First-principles data

Compound; Symmetry; Case; Functional; Remark; Result; observed
SnNbTiHf; P4mm, No. 99; -; r²SCAN+SOC; -; "average DOS within approximately ±0.2 eV of the Fermi level 0.651 states/eV per atom; mean Fermi speed 3.877 10⁵ m/s"; -
Y2ZnGeN4; I-4; -; AM05; -; electron effective mass m* 0.42 m_0; -
ordered Zr₁.₅Ti₀.₅N; Amm2, No. 38; -; PET-MAD-S 1.6 (machine-learned potential); -; lowest zone-center optical phonon frequency (negative if imaginary) 10.01 cm-1; -
Sr2PtH4; I4/mmm; -; DFT (r2SCAN); -; "lattice parameter along the a axis 3.829 angstrom; lattice constant c 14.00 angstrom; ρ 6.055 g/cm³; average nearest-neighbor distance 2.091 angstrom"; -
wurtzite CdS; P63mc; +1.5% uniaxial strain along [1-100]; rSCAN; -; computed band gap Eg 1.6 eV; unstrained CdS (P63mc): band gap = 2.4 eV (bulk)
ordered Cd₀.₂₅Hg₀.₅Zn₀.₂₅Te; P4̄m2, No. 115; -; HISS+SOC; -; computed band gap Eg 0.8 eV; -
ZnPd₂Ta₃; P4mm, No. 99; -; DFT (r2SCAN); -; heat of formation -0.2 eV per atom; -
Zr₂Si; I4/mcm, No. 140; fixed Zr₂Ge cell; DFT (r2SCAN); -; average DOS within approximately ±0.2 eV of the Fermi level 0.475 states/eV per atom; -
Mg₄CsPAs₂; P4/mmm, No. 123; 3 GPa; DFT (PBEsol); doubtful; "orientationally averaged electronic relative permittivity εr,∞ 7.889; directionally averaged long-wavelength refractive index 2.809"; -
MgCa₂TeO₆; C2/m, No. 12; -; r²SCAN+D3(BJ)-ATM; -; electron effective mass m* 0.55 m_0; -
ordered Mg₀.₄Cd₀.₄Hg₀.₂Se₀.₂Te₀.₈; Cm, No. 8; biaxial ε∥ = -3%, (010) plane; hybrid DFT (HSE06); -; "d_max from Mg to its first coordination shell 2.781 angstrom; perpendicular strain ε⊥ along the (010) normal 2.911 %"; -
fluorite-type Sn₂Pt; Fm3̄m, No. 225; biaxial ε∥ = +2.4%, (110) plane; DFT (PBEsol); -; computed band gap Eg 0.0 eV; -
SnCGeSi₅; Pmm2, No. 25; -; LAK; doubtful: it includes the strain energy of another functional's geometry; heat of formation 0.4 eV per atom; -
ordered Zn₀.₅Cd₀.₅SnPAs; C2, No. 5; +1% [001] uniaxial strain; hybrid DFT (HSE06); -; "computed direct gap Eg,dir 0.870 eV; strain energy 0.462 meV/atom; tension-positive uniaxial stress 0.592 GPa"; -
Pb2AlNbO6; Fm-3m; -; DFT (PBEsol); without LO-TO splitting; highest phonon wavenumber at q = 0 (without LO–TO splitting) 805 cm-1; -
Ir₂Hf₂Ca; Fmmm, No. 69; -; DFT (r2SCAN); -; "lattice parameter along the a axis 6.281 angstrom; b lattice parameter 6.284 angstrom; lattice constant c 11.12 angstrom; ρ 11.83 g/cm³; average nearest-neighbor distance 2.783 angstrom; average distance from Hf to its 4 nearest neighbors 2.672 angstrom"; -